formula; space group; case; functional; conduction-band effective mass [m₀]
GaAlO3; R-3c; on the lattice of InAlO3; DFT-PBE; 0.24
KBa4P3O; I4/mcm; -; DFT-PBE; 0.78